Simulation summary

- La2Zr3Sn4 (P2_1/c, #14): r²SCAN Js 0.081 T, spin polarization at the Fermi level -4 %
- YSiBr (P-3m1): r²SCAN+rVV10 heat of formation -1.38 eV atom⁻¹
- Hf2NbCu (P4/mmm, #123): r²SCAN DOS at the Fermi level 1.05 per eV per atom
- Mg3FeO4 (P-1, #2): r²SCAN+U heat of formation -2.63 eV atom⁻¹
- CsTlCaBr6 (P312, #149): r²SCAN+rVV10 density of states effective mass for electrons 0.99 m0, 300 K effective density of conduction-band states NC 2.5e+19 cm^-3, ΔE to next CB 3.81 eV, hole eff. mass 7.6 m0, m*_DOS,h 11 m0, valence-band effective DOS at 300 K 9.3e+20 cm^-3
- Au10Al2Bi (Fmmm, #69): r²SCAN V/N 19.0 A^3/atom
- La3NiRh2In2Sn (Amm2, #38): r²SCAN 11 component of the elastic stiffness tensor in Voigt notation 137 GPa, 12 component of the elastic stiffness tensor in Voigt notation 73.1 GPa, 13 component of the elastic stiffness tensor in Voigt notation 74.4 GPa, 22 component of the elastic stiffness tensor in Voigt notation 122 GPa, 23 component of the elastic stiffness tensor in Voigt notation 66.3 GPa, 33 component of the elastic stiffness tensor in Voigt notation 120 GPa
- La2Pt4ZnAs3 (P-4m2, #115): r²SCAN ρλ product along the least favorable axis 27.7 ×10⁻¹⁶ Ω m²
- MnAgGa2 (P4/mmm, #123): r²SCAN magnetic moment 0.00 μB per atom
- C30H28N2O14Zn3 (P-1): r²SCAN+rVV10 H–O nearest-neighbor distance 0.98 Å, H–C nearest-neighbor distance 1.08 Å, C–O nearest-neighbor distance 1.26 Å, N–C nearest-neighbor distance 1.35 Å, nearest-neighbour C–C distance 1.37 Å, Zn–O nearest-neighbor distance 1.98 Å
- TlHP2O7 (P2_1/c, #14): r²SCAN shifted to the HSE06 gap long-wavelength refractive index 1.69, ε_inf 2.87, n(589 nm) 1.72, Δn (long-wavelength limit) 0.054, refractive-index anisotropy at 589 nm 0.058, Abbe number 33
- Nb2BS (P63/mmc): r²SCAN Nb 4d partial density of states at the Fermi level per eV per Nb atom 0.52, B 2p partial density of states at the Fermi level per eV per B atom 0.080, S 3p partial density of states at the Fermi level per eV per S atom 0.10
- Ta6MoFe (I4/mmm, #139): r²SCAN Ta 5d partial density of states at the Fermi level per eV per Ta atom 0.58, Mo 4d partial density of states at the Fermi level per eV per Mo atom 0.46, Fe 3d partial density of states at the Fermi level per eV per Fe atom 0.60
- WRh9Ga2 (P4/mmm): r²SCAN 400–700 nm absorption cross section per volume of a sphere in water in the small-particle limit 8.7 μm²/μm³, 700–1350 nm absorption cross section per volume of a sphere in water in the small-particle limit 3.1 μm²/μm³
- Mn2Sn (Pnma): r²SCAN DOS at EF with SOC 0.68 per eV per atom
- MnAl2I6Br2 (C2/m, #12): r²SCAN+U+rVV10 shifted to the HSE06 gap photon energy at which the direct absorption coefficient reaches 1 μm⁻¹ 4.19 eV, theoretical E_onset − Eg 0.38 eV, photon energy at which the direct absorption coefficient reaches 10 μm⁻¹ 4.65 eV, 589 nm absorption coefficient due to k-conserving transitions 0.00 per μm, ideal solar cell efficiency for a 0.5 μm thick absorber with direct absorption only 0.0 %
- Y3InN2 (P63/mmc): r²SCAN ρλ product along the least favorable axis 187 ×10⁻¹⁶ Ω m²
- C10H18BrNO4S (P2_1, #4): r²SCAN+rVV10 shifted to the HSE06 gap long-wavelength refractive index 1.64, ε_inf 2.68, n(589 nm) 1.65, Δn (long-wavelength limit) 0.037, refractive-index anisotropy at 589 nm 0.039, Abbe number 60
- Mg3NiAg2In3 (P-62m, #189): r²SCAN heat of formation -0.19 eV atom⁻¹
- TiSnGeO6 (P-31c, #163): r²SCAN number of electrons in occupied 3d states per Ti atom 1.9, centre of gravity of the occupied Ti 3d states with respect to the top of the valence band -3.19 eV, number of electrons in occupied 5s states per Sn atom 0.6, centre of gravity of the occupied Sn 5s states with respect to the top of the valence band -6.79 eV, number of electrons in occupied 5p states per Sn atom 0.9, centre of gravity of the occupied Sn 5p states with respect to the top of the valence band -4.25 eV
- CaLaPd8B2 (P6/mmm, #191): r²SCAN bulk modulus 141 GPa
- KCuAsCl6 (C2, #5): r²SCAN+rVV10 average electron effective mass 8.90 m0
- CuAs7PS7Br (P2_1/c, #14): r²SCAN+rVV10 P–S nearest-neighbor distance 2.09 Å, Cu–P nearest-neighbor distance 2.18 Å, As–S nearest-neighbor distance 2.23 Å, Cu–Br nearest-neighbor distance 2.49 Å
- ordered CoAs0.5P0.5 (P2_1/m, #11): r²SCAN Co–P nearest-neighbor distance 2.18 Å, Co–As nearest-neighbor distance 2.32 Å
- CoP4O12 (P21): r²SCAN+U shifted to the HSE06 gap long-wavelength refractive index 1.96, ε_inf 3.84, n(589 nm) 1.55, Δn (long-wavelength limit) 0.602, refractive-index anisotropy at 589 nm 0.845, photon energy at which the direct absorption coefficient reaches 1 μm⁻¹ 1.40 eV
- CaIn4Ga2 (Cmmm, #65): r²SCAN theoretical energy gap 0.00 eV
- C3H3IO2 (Cmce, #64): r²SCAN+rVV10 Vzz at the I nucleus 104 ×10²¹ V/m², (Vxx − Vyy)/Vzz at the I site 0.15, magnitude of CQ(I) 1725 MHz, max. NQR freq. (I) 515 MHz
- Ni2In-type barium dihydride: r²SCAN Ba–H nearest-neighbor distance 2.56 Å
- Y4MgCu (F-43m, #216): r²SCAN DOS at the Fermi level 1.03 per eV per atom
- SrCuAu4Ga2 (R-3m, #166): r²SCAN mean net atomic charge of Sr from Bader analysis 1.45 e, mean net atomic charge of Cu from Bader analysis 0.35 e, mean net atomic charge of Au from Bader analysis -0.73 e, mean net atomic charge of Ga from Bader analysis 0.55 e
- CrFe11Si4 (R-3m, #166): HSE theoretical energy gap 0.00 eV
- La4CoPd (C2/c): r²SCAN magnetic moment 0.04 μB per atom